Relaxed structures from a DFT study of interstitial Mn at the 90° Shockley partial in Si (Fd-3m)

They can include metastable forms and reference structures, such as a clean host or a free molecule. Learned potentials proposed many of the starting structures, and made any amorphous part.

The defect in the dipole's cell (MnSi576, net moment 3 μB), relaxed in r2SCAN:
577
Lattice="18.8433 -18.9121 -0.0004 21.0148 18.9121 -0.0003 0 0 15.3992" pbc="T T T"
Si 16.461 -12.986 0.042
Si 23.083 -12.994 0.045
Si 18.675 -12.201 0.037
Si 25.255 -12.162 0.039
Si 11.93 -9.852 0.028
Si 7.475 -6.659 0.049
Si 9.705 -5.79 0.045
Si 31.772 -2.855 0.043
Si 30.746 3.364 0.042
Si 30.724 5.785 0.032
Si 32.954 6.661 0.041
Si 26.255 9.055 0.003
Si 28.495 9.854 0.03
Si 15.168 12.176 0.027
Si 21.754 12.211 0.034
Si 17.343 13.006 0.032
Si 23.969 12.998 0.045
Si 21.011 -16.153 0.096
Si 16.564 -15.345 0.079
Si 9.695 -3.373 0.066
Si 5.069 -2.75 0.104
Si 35.37 2.765 0.085
Si 8.648 2.897 0.129
Si 4.343 3.566 0.099
Si 17.245 15.358 0.078
Si 23.872 15.358 0.085
Si 19.423 16.164 0.086
Si 31.542 -0.496 0.245
Si 37.975 -0.388 0.165
Si 2.489 0.402 0.183
Si 35.729 0.413 0.206
Si 4.744 -0.393 0.255
Si 9.093 0.619 0.531
Si 11.36 0.629 1.426
Si 15.739 -0.396 1.696
Si 26.409 -3.609 1.826
Si 13.146 -3.475 1.825
Si 19.889 -3.544 1.838
Si 28.599 -2.872 1.835
Si 15.445 -2.742 1.824
Si 22.122 -2.739 1.836
Si 29.029 -0.533 1.839
Si 22.374 -0.387 1.786
Si 17.998 0.395 1.765
Si 24.62 0.41 1.75
Si 18.282 2.744 1.822
Si 24.961 2.752 1.842
Si 11.776 2.911 1.786
Si 27.264 3.488 1.848
Si 13.99 3.597 1.806
Si 20.518 3.55 1.838
Si 14.053 5.936 1.845
Si 21.94 -9.85 1.921
Si 15.292 -9.84 1.927
Si 28.518 -9.799 1.873
Si 17.523 -9.056 1.918
Si 24.135 -9.047 1.914
Si 30.743 -6.8 1.89
Si 17.553 -6.694 1.879
Si 24.147 -6.706 1.878
Si 13.082 -5.856 1.879
Si 19.784 -5.903 1.874
Si 26.349 -5.94 1.865
Si 32.905 -5.95 1.943
Si 20.629 5.909 1.872
Si 27.334 5.866 1.892
Si 29.598 6.619 1.95
Si 16.258 6.706 1.867
Si 22.862 6.7 1.884
Si 9.686 6.797 1.864
Si 16.28 9.051 1.904
Si 22.898 9.063 1.919
Si 11.905 9.797 1.873
Si 25.13 9.846 1.931
Si 18.477 9.856 1.914
Si 17.699 -16.142 2.012
Si 19.895 -15.351 2.013
Si 13.093 -13.02 1.972
Si 19.787 -12.996 1.968
Si 15.319 -12.211 1.961
Si 21.983 -12.203 1.964
Si 10.814 -9.029 1.954
Si 10.826 -6.624 1.958
Si 6.319 -5.889 1.979
Si 32.821 -3.608 1.996
Si 6.247 -3.516 2.016
Si 8.467 -2.65 2.027
Si 34.971 -2.745 1.997
Si 31.956 2.665 2.005
Si 5.441 2.767 2.035
Si 34.183 3.521 2.001
Si 7.569 3.659 2.041
Si 7.508 5.991 1.971
Si 29.61 9.027 1.954
Si 18.44 12.21 1.952
Si 25.107 12.217 1.964
Si 20.639 13.003 1.963
Si 20.536 15.359 2.004
Si 22.734 16.151 2.017
Si 1.421 -0.4 2.102
Si 34.621 -0.394 2.134
Si 39.03 0.411 2.091
Si 5.812 0.42 2.204
Si 32.315 0.316 2.271
Si 8.09 -0.312 2.389
Si 12.374 -0.305 3.421
Si 14.666 0.406 3.597
Si 27.852 0.361 3.622
Si 29.639 -3.755 3.746
Si 25.401 -2.755 3.749
Si 12.023 -2.647 3.742
Si 19.065 -0.4 3.702
Si 25.623 -0.401 3.683
Si 21.314 0.41 3.718
Si 14.996 2.75 3.724
Si 17.218 3.539 3.75
Si 10.774 3.758 3.737
Si 18.635 -9.845 3.848
Si 25.221 -9.829 3.843
Si 14.166 -9.051 3.847
Si 20.848 -9.053 3.841
Si 27.417 -9.055 3.801
Si 14.194 -6.67 3.809
Si 20.874 -6.695 3.805
Si 27.414 -6.737 3.788
Si 29.63 -6.057 3.789
Si 16.447 -5.904 3.799
Si 23.086 -5.894 3.799
Si 16.545 -3.541 3.756
Si 23.183 -3.539 3.765
Si 18.805 -2.752 3.76
Si 28.364 2.682 3.783
Si 21.601 2.76 3.763
Si 23.862 3.55 3.772
Si 17.323 5.896 3.787
Si 23.968 5.912 3.807
Si 10.78 6.063 3.777
Si 12.999 6.738 3.777
Si 19.538 6.699 3.801
Si 26.223 6.678 3.822
Si 13.003 9.057 3.8
Si 19.571 9.058 3.835
Si 15.194 9.848 3.826
Si 21.786 9.85 3.848
Si 21.012 -16.153 3.945
Si 16.557 -15.35 3.928
Si 16.456 -12.991 3.891
Si 23.084 -12.994 3.895
Si 18.671 -12.204 3.887
Si 25.255 -12.161 3.89
Si 11.927 -9.854 3.878
Si 7.475 -6.66 3.898
Si 9.705 -5.79 3.895
Si 9.696 -3.374 3.916
Si 31.752 -2.863 3.943
Si 35.36 2.757 3.937
Si 30.717 3.369 3.904
Si 4.343 3.566 3.949
Si 30.712 5.788 3.889
Si 32.946 6.658 3.892
Si 26.254 9.057 3.854
Si 28.495 9.853 3.879
Si 15.16 12.187 3.865
Si 21.755 12.21 3.882
Si 17.337 13.008 3.878
Si 23.97 12.996 3.894
Si 17.229 15.36 3.917
Si 23.874 15.356 3.933
Si 19.411 16.162 3.929
Si 5.07 -2.75 3.953
Si 37.942 -0.393 4.011
Si 2.494 0.403 4.03
Si 8.649 2.897 3.979
Si 4.748 -0.394 4.104
Si 35.68 0.4 4.055
Si 31.247 -0.589 4.249
Si 9.095 0.619 4.38
Si 11.361 0.629 5.275
Si 29.023 -0.603 5.354
Si 15.738 -0.396 5.55
Si 17.998 0.396 5.622
Si 24.609 0.411 5.63
Si 11.777 2.911 5.636
Si 28.519 -9.798 5.722
Si 30.734 -6.786 5.719
Si 17.553 -6.694 5.729
Si 24.157 -6.696 5.728
Si 13.082 -5.855 5.729
Si 19.785 -5.903 5.726
Si 26.362 -5.926 5.709
Si 26.422 -3.588 5.678
Si 13.146 -3.474 5.676
Si 19.89 -3.544 5.691
Si 28.636 -2.898 5.651
Si 15.445 -2.741 5.675
Si 22.123 -2.739 5.689
Si 22.367 -0.386 5.652
Si 18.282 2.745 5.674
Si 24.955 2.754 5.698
Si 27.255 3.499 5.715
Si 13.991 3.597 5.657
Si 20.518 3.55 5.692
Si 14.053 5.936 5.698
Si 20.629 5.909 5.723
Si 27.33 5.873 5.749
Si 16.258 6.708 5.713
Si 22.863 6.7 5.737
Si 9.687 6.798 5.714
Si 16.279 9.053 5.746
Si 11.902 9.81 5.72
Si 13.09 -13.021 5.821
Si 19.788 -12.994 5.817
Si 15.317 -12.212 5.81
Si 21.985 -12.199 5.813
Si 15.292 -9.841 5.777
Si 21.945 -9.846 5.771
Si 17.523 -9.057 5.768
Si 10.813 -9.027 5.805
Si 24.14 -9.039 5.764
Si 10.825 -6.623 5.808
Si 32.909 -5.968 5.797
Si 6.319 -5.889 5.828
Si 34.178 3.519 5.849
Si 7.509 5.991 5.82
Si 29.594 6.626 5.806
Si 29.609 9.031 5.806
Si 22.898 9.063 5.769
Si 25.13 9.846 5.783
Si 18.476 9.856 5.762
Si 18.44 12.21 5.797
Si 25.107 12.216 5.815
Si 20.639 13.003 5.81
Si 20.533 15.358 5.846
Si 17.7 -16.143 5.858
Si 19.896 -15.35 5.86
Si 32.848 -3.634 5.851
Si 6.247 -3.517 5.865
Si 34.984 -2.756 5.856
Si 8.467 -2.651 5.876
Si 1.42 -0.401 5.941
Si 39.028 0.409 5.923
Si 31.953 2.653 5.855
Si 5.443 2.767 5.884
Si 7.57 3.66 5.891
Si 22.732 16.15 5.861
Si 34.602 -0.411 5.997
Si 32.3 0.302 6.132
Si 5.817 0.421 6.051
Si 8.093 -0.313 6.238
Si 12.371 -0.304 7.272
Si 28.037 0.311 7.358
Si 14.663 0.406 7.448
Si 25.741 -0.395 7.499
Si 27.421 -9.048 7.649
Si 27.422 -6.729 7.635
Si 29.639 -6.048 7.633
Si 16.448 -5.902 7.649
Si 23.094 -5.887 7.648
Si 29.645 -3.744 7.599
Si 16.546 -3.54 7.607
Si 23.197 -3.531 7.615
Si 18.806 -2.751 7.612
Si 25.419 -2.739 7.598
Si 12.023 -2.647 7.592
Si 19.068 -0.399 7.56
Si 21.318 0.41 7.583
Si 14.996 2.75 7.574
Si 28.395 2.657 7.617
Si 21.602 2.761 7.618
Si 17.217 3.542 7.6
Si 23.864 3.549 7.63
Si 10.774 3.758 7.587
Si 17.322 5.9 7.635
Si 10.78 6.063 7.627
Si 12.998 6.743 7.626
Si 13 9.064 7.647
Si 16.46 -12.988 7.739
Si 23.086 -12.992 7.744
Si 18.674 -12.201 7.735
Si 25.257 -12.158 7.739
Si 11.929 -9.85 7.728
Si 18.638 -9.841 7.697
Si 25.225 -9.824 7.692
Si 14.168 -9.049 7.697
Si 20.852 -9.048 7.691
Si 7.474 -6.657 7.749
Si 14.195 -6.668 7.659
Si 20.881 -6.69 7.654
Si 9.704 -5.789 7.745
Si 30.719 5.795 7.739
Si 23.968 5.912 7.661
Si 19.537 6.7 7.651
Si 26.222 6.68 7.679
Si 32.951 6.664 7.742
Si 19.57 9.059 7.683
Si 26.253 9.059 7.707
Si 15.198 9.836 7.676
Si 21.786 9.85 7.697
Si 28.494 9.856 7.731
Si 15.169 12.169 7.711
Si 21.754 12.21 7.73
Si 17.343 13.002 7.727
Si 23.97 12.996 7.743
Si 21.014 -16.152 7.792
Si 16.562 -15.347 7.775
Si 9.695 -3.373 7.766
Si 31.776 -2.883 7.797
Si 5.069 -2.751 7.801
Si 37.962 -0.392 7.847
Si 35.366 2.76 7.78
Si 8.648 2.897 7.828
Si 30.731 3.38 7.751
Si 4.345 3.568 7.797
Si 17.249 15.353 7.768
Si 23.872 15.356 7.781
Si 19.425 16.161 7.778
Si 4.751 -0.394 7.948
Si 2.499 0.404 7.869
Si 35.708 0.404 7.882
Si 31.329 -0.602 8.164
Si 9.092 0.619 8.231
Si 11.358 0.629 9.126
Si 29.09 -0.603 9.207
Si 15.735 -0.395 9.4
Si 26.438 -3.579 9.527
Si 13.145 -3.474 9.525
Si 19.897 -3.54 9.539
Si 28.655 -2.887 9.506
Si 15.444 -2.741 9.525
Si 22.134 -2.734 9.536
Si 22.423 -0.386 9.491
Si 17.993 0.398 9.472
Si 24.695 0.4 9.46
Si 18.28 2.747 9.524
Si 24.978 2.748 9.545
Si 11.776 2.91 9.486
Si 13.989 3.598 9.506
Si 20.517 3.552 9.543
Si 14.052 5.937 9.545
Si 15.296 -9.835 9.626
Si 21.948 -9.842 9.62
Si 28.52 -9.796 9.57
Si 17.527 -9.052 9.617
Si 24.144 -9.035 9.612
Si 30.735 -6.776 9.57
Si 17.558 -6.69 9.578
Si 24.164 -6.691 9.577
Si 32.922 -5.99 9.643
Si 13.082 -5.854 9.579
Si 19.79 -5.899 9.574
Si 26.369 -5.918 9.556
Si 27.28 3.477 9.555
Si 20.628 5.911 9.574
Si 27.341 5.859 9.595
Si 16.258 6.706 9.565
Si 22.862 6.701 9.588
Si 9.686 6.8 9.563
Si 16.281 9.05 9.598
Si 22.896 9.064 9.62
Si 11.901 9.818 9.571
Si 25.129 9.847 9.636
Si 18.478 9.854 9.612
Si 18.443 12.207 9.647
Si 17.706 -16.139 9.705
Si 19.901 -15.346 9.708
Si 13.1 -13.011 9.67
Si 19.792 -12.991 9.666
Si 15.325 -12.205 9.659
Si 21.988 -12.196 9.662
Si 10.814 -9.026 9.655
Si 10.825 -6.621 9.658
Si 6.318 -5.888 9.679
Si 32.877 -3.664 9.69
Si 6.245 -3.516 9.715
Si 35.002 -2.761 9.701
Si 8.465 -2.65 9.727
Si 31.976 2.666 9.698
Si 5.441 2.768 9.733
Si 34.194 3.531 9.696
Si 7.569 3.661 9.74
Si 7.509 5.992 9.67
Si 29.599 6.629 9.655
Si 29.61 9.033 9.655
Si 25.106 12.217 9.666
Si 20.641 13.002 9.659
Si 20.54 15.357 9.698
Si 22.737 16.151 9.712
Si 1.436 -0.399 9.783
Si 34.676 -0.406 9.83
Si 39.054 0.415 9.757
Si 5.81 0.421 9.902
Si 32.414 0.331 9.971
Si 8.088 -0.312 10.089
Si 12.369 -0.305 11.122
Si 28.1 0.301 11.254
Si 14.66 0.407 11.298
Si 25.425 -2.739 11.446
Si 12.021 -2.647 11.442
Si 19.079 -0.398 11.399
Si 25.784 -0.399 11.37
Si 21.337 0.408 11.413
Si 14.994 2.75 11.423
Si 10.773 3.758 11.436
Si 18.641 -9.838 11.547
Si 25.227 -9.822 11.542
Si 14.17 -9.046 11.547
Si 20.855 -9.046 11.54
Si 27.423 -9.043 11.497
Si 14.196 -6.666 11.508
Si 20.883 -6.688 11.503
Si 27.426 -6.722 11.483
Si 29.639 -6.023 11.483
Si 16.45 -5.901 11.498
Si 23.097 -5.885 11.497
Si 29.67 -3.709 11.458
Si 16.548 -3.538 11.455
Si 23.202 -3.528 11.463
Si 18.809 -2.749 11.458
Si 28.414 2.657 11.475
Si 21.609 2.759 11.463
Si 17.215 3.543 11.45
Si 23.873 3.545 11.473
Si 17.321 5.9 11.487
Si 23.971 5.908 11.507
Si 10.779 6.063 11.476
Si 12.997 6.742 11.475
Si 19.536 6.702 11.501
Si 26.228 6.669 11.524
Si 13.002 9.063 11.493
Si 19.569 9.06 11.535
Si 15.2 9.834 11.529
Si 21.785 9.852 11.548
Si 21.012 -16.151 11.643
Si 16.572 -15.341 11.624
Si 16.466 -12.982 11.589
Si 23.086 -12.991 11.594
Si 18.679 -12.197 11.585
Si 25.258 -12.156 11.588
Si 11.932 -9.847 11.577
Si 7.474 -6.658 11.599
Si 9.704 -5.79 11.595
Si 9.693 -3.373 11.616
Si 31.819 -2.891 11.62
Si 35.38 2.766 11.628
Si 30.745 3.385 11.595
Si 4.344 3.568 11.648
Si 30.726 5.798 11.586
Si 32.957 6.667 11.591
Si 26.256 9.052 11.556
Si 28.494 9.855 11.581
Si 15.174 12.166 11.565
Si 21.753 12.212 11.583
Si 17.348 12.999 11.577
Si 23.969 12.999 11.595
Si 17.252 15.349 11.621
Si 23.872 15.358 11.633
Si 19.43 16.16 11.629
Si 5.069 -2.749 11.652
Si 38.01 -0.389 11.686
Si 2.49 0.404 11.726
Si 35.782 0.417 11.707
Si 8.647 2.897 11.678
Si 4.745 -0.393 11.802
Si 31.457 -0.597 11.931
Si 9.09 0.619 12.081
Si 29.295 -0.597 13.038
Si 11.357 0.629 12.976
Si 15.738 -0.395 13.245
Si 22.414 -0.387 13.334
Si 17.999 0.396 13.313
Si 24.68 0.401 13.302
Si 11.775 2.911 13.336
Si 28.519 -9.796 13.418
Si 30.743 -6.781 13.402
Si 17.558 -6.689 13.428
Si 24.154 -6.7 13.428
Si 13.082 -5.855 13.428
Si 19.79 -5.899 13.423
Si 26.357 -5.931 13.404
Si 26.412 -3.597 13.381
Si 13.145 -3.474 13.375
Si 19.896 -3.54 13.387
Si 28.616 -2.898 13.359
Si 15.445 -2.741 13.373
Si 22.132 -2.735 13.383
Si 18.282 2.746 13.371
Si 24.976 2.746 13.394
Si 27.281 3.467 13.408
Si 13.989 3.598 13.356
Si 20.519 3.551 13.387
Si 14.052 5.936 13.395
Si 20.629 5.91 13.422
Si 27.342 5.852 13.446
Si 16.257 6.707 13.417
Si 22.863 6.7 13.434
Si 9.686 6.799 13.413
Si 11.903 9.811 13.418
Si 13.108 -13.003 13.519
Si 19.789 -12.993 13.517
Si 15.331 -12.199 13.509
Si 21.985 -12.2 13.513
Si 15.299 -9.832 13.476
Si 21.944 -9.847 13.47
Si 17.529 -9.05 13.467
Si 10.814 -9.028 13.504
Si 24.139 -9.042 13.462
Si 10.826 -6.623 13.508
Si 32.927 -5.985 13.498
Si 6.318 -5.888 13.529
Si 32.867 -3.658 13.539
Si 31.997 2.679 13.532
Si 34.208 3.543 13.545
Si 7.508 5.992 13.519
Si 29.6 6.624 13.502
Si 29.61 9.029 13.505
Si 16.28 9.051 13.453
Si 22.897 9.063 13.468
Si 25.129 9.846 13.482
Si 18.477 9.856 13.465
Si 18.441 12.21 13.502
Si 25.106 12.217 13.514
Si 20.64 13.004 13.513
Si 17.702 -16.14 13.559
Si 19.898 -15.349 13.561
Si 6.245 -3.516 13.566
Si 35.004 -2.759 13.553
Si 8.465 -2.65 13.577
Si 1.425 -0.398 13.646
Si 34.772 -0.397 13.648
Si 39.038 0.413 13.63
Si 5.44 2.768 13.584
Si 7.568 3.661 13.59
Si 20.538 15.36 13.553
Si 22.735 16.152 13.565
Si 32.56 0.366 13.718
Si 5.808 0.421 13.753
Si 8.087 -0.312 13.939
Si 12.372 -0.305 14.97
Si 14.665 0.406 15.145
Mn 29.516 -1.471 15.209
Si 19.071 -0.399 15.245
Si 25.717 -0.399 15.231
Si 27.982 0.314 15.19
Si 27.418 -9.058 15.349
Si 27.399 -6.738 15.337
Si 29.638 -6.126 15.345
Si 16.449 -5.902 15.348
Si 23.09 -5.89 15.348
Si 29.626 -3.836 15.324
Si 16.546 -3.539 15.304
Si 23.189 -3.534 15.314
Si 18.807 -2.751 15.306
Si 25.408 -2.747 15.302
Si 12.023 -2.647 15.291
Si 21.323 0.409 15.255
Si 28.409 2.645 15.334
Si 14.996 2.75 15.272
Si 21.604 2.759 15.31
Si 17.217 3.541 15.299
Si 23.866 3.548 15.317
Si 10.774 3.759 15.286
Si 17.323 5.898 15.337
Si 10.78 6.064 15.326
Si 12.998 6.741 15.324
Si 13.003 9.062 15.344
Si 18.637 -9.841 15.397
Si 25.22 -9.829 15.392
Si 14.169 -9.049 15.397
Si 20.851 -9.05 15.39
Si 14.195 -6.668 15.358
Si 20.877 -6.692 15.353
Si 23.969 5.91 15.355
Si 19.537 6.7 15.35
Si 26.225 6.675 15.368
Si 19.57 9.059 15.385
Si 15.198 9.84 15.384
Si 21.785 9.851 15.397
